## nitrogen substituting for oxygen in amorphous InGaZnO₄ with a low density of 4.75 g/cm³, charge 0, with N bonded to Ga at 1.91 Å, Zn at 1.97 Å, In at 2.26 Å, In at 2.64 Å
DFT-r2SCAN results
remark: a learned potential made the glass
AIM charge q(N) of that atom: -1.20 e